Calculations on SiH3OC(CH3)(CHC(CH3)(O))* → SiH2OC(CH3)(CHC(CH3)(O))* + H* on Pt(111) with harmonic transition-state theory on RPBE//rev-vdW-DF2 (remark: a lower, chelated state may have been missed; it probably has a faster way to split; the saddle is mainly another motion than the bond's breaking; the reactant is unbound in this method, so this means little) yield a log10 of the forward rate coefficient in s⁻¹ at 200 °C of 11.9, a log10 of the forward rate coefficient in s⁻¹ at 300 °C of 11.9 and a log10 of the forward rate coefficient in s⁻¹ at 400 °C of 12.0.
With r2SCAN ΔSCF on r2SCAN+rVV10 geometries, we obtain for a surface O atom (bonded to H and Zr; accepting an H bond from O; 0.3 Å above the adsorbate-free surface's top heavy atom) beside intact adsorbed SiMe2(NMe2)2 on hydroxylated monoclinic ZrO2(-111), with 4.5 bridging OH per nm² (coverage 0.75 per nm²) (remark: its lab check passed, but had no case like this; a bond of the surface opens) an O 1s core ionization energy (relative to the vacuum level of the surface with no adsorbate, calibrated using one experimental peak) of 535.37 eV, an O 1s binding energy shift relative to the substrate peak of 0.70 eV, an initial-state contribution to the O 1s core-level shift relative to the substrate peak of -0.30 eV and a core-hole screening contribution to the O 1s BE shift relative to the substrate signal of 1.00 eV.
Calculations on a Cu_i center in gallium nitride (GaN) (charge +1, no free-carrier scattering, averaged over directions) with r2SCAN + T-matrix and Boltzmann transport (remark: this method missed its lab check on dopants that give free carriers; the defect's scattering is probably a little low) yield a defect concentration for a 10% reduction in lattice thermal conductivity at 300 K of 4.8e+18 cm^-3 and a defect concentration for a 50% reduction in lattice thermal conductivity at 300 K of 7.5e+19 cm^-3.
With DFT (LDA), we obtain for polar orthorhombic ZrO2 (space group 29) with a cation-site Ti fraction of 6.25% ((001) film at +3% biaxial strain, one quasi-random Zr30Ti2O64 cell, uniform polarization reversal with oxygen crossing the cation planes, through Pbcm) (remark: the same calculation in r2SCAN+rVV10 missed its lab check; real films switch at far lower fields) an ideal coercive field from the steepest point of the switching energy profile, forward of 13.0 MV/cm and a homogeneous-switching coercive field from the path's steepest slope, backward of 13.0 MV/cm.
With r2SCAN ΔSCF on r2SCAN+rVV10 geometries, we obtain for an N atom (in C4H12NSi; bonded to 2 C and Si; accepting an H bond from O) of the adsorbed product of the step O-H* + SiMe2(NMe2)2 → O-SiMe2(NMe2)* + HNMe2 on amorphous SiO2 with 4.1 OH per nm² (coverage 0.69 per nm²) (remark: its lab check passed, but had no case like this; one small patch, and a learned potential made the glass; the surface is metastable, as it has a lower form; the product may have lower forms) a N 1s core ionization energy (relative to the vacuum level of the surface with no adsorbate, calibrated using one experimental peak) of 404.63 eV.
With DFT-r2SCAN, we obtain for Ge at the (10-11)[1-210] symmetric tilt grain boundary in hcp Ru (one solute atom per 0.66 nm²) (remark: only its sign was checked against measurements) a Rice-Wang change in cleavage work per impurity atom (negative when embrittling), impurity left in place on cleavage of -1.27 eV and a change in ideal work of separation per area, solute remaining where cleavage leaves it of -0.31 J m⁻².
Calculations on the MnP-type NiSi(010) / about 5 Å of melt-quenched TaN / MnP-type NiSi(010) junction (mean of 3 small samples, listed from the bottom up, close-packed rows parallel) with r2SCAN + Landauer transport (remark: this method missed its lab check on sharp joins of pure metals; a learned potential made the glass; the film has reacted with the leads) yield a Sharvin-corrected specific resistance of 4.32 fΩ m².
With r2SCAN+rVV10 on rescaled rev-vdW-DF2 geometries, we obtain for Al-terminated γ-TiAl(110) with one Ti atom replaced by I at a depth of 4.2 Å (planes indexed using the cell with four atoms) (remark: the same calculation in rev-vdW-DF2 missed its lab check on pure metals; the slab may have a lower magnetic state) an E_f(I_Ti) vs. HI(g) − 0.5 H2(g) and solid Ti of 3.09 eV.
Calculations on a free-standing (101) film of 8 cation layers cut from polar orthorhombic (Pca21) Hf0.5Zr0.5O2 (polar axis c, Hf and Zr in alternate planes, 1×2 cell, with 3 × (F⁻ added on the positive face and O replaced by F on the negative face) per 74 Å² cell) with r2SCAN+rVV10 (remark: not checked against measurements) yield an average bond length of 3-fold coordinated O at the positive polar surface of 2.15 Å and a mean Bader partial charge on oxygen atoms bridging 3 cations at the face toward which the polarization points of -1.32 e.
Calculations on a Si dangling bond (backed by three Si, a centre of the Pb family) near the interface of SiO2 on pseudomorphic Si0.75Ge0.25(110) with the in-plane lattice constant of Si (0.8 Å into the Si0.75Ge0.25 from interface 2) with DFT-HSE06 (remark: one site in one model; one charge is only metastable; this method failed its lab check on Si and SiC) yield an energy of the +1/0 transition level relative to the valence-band edge of Si0.75Ge0.25 of -0.04 eV.
With ωB97M-V//ωB97X-D3(BJ), we obtain for the gas-phase dissociative electron attachment e⁻ + SiH3O → SiH3⁻ + O (parent molecule: siloxy radical) (remark: not checked against measurements) a minimum energy thermochemically required for the reaction at 0 K of 3.21 eV.
Calculations on gaseous YCl2I⁺ (doublet, cation of: dichloroiodoyttrium) with ωB97X-D3(BJ) yield a shortest distance from the central yttrium atom to a ligand chlorine atom of 2.353 Å, a longest center-to-ligand Y–Cl distance of 2.424 Å, an Y–I distance of 2.876 Å, a ∠Cl–Y–Cl of 117 degrees, a smallest Cl–Y–I bond angle of 70 degrees and a maximum Cl-Y-I angle of 113 degrees.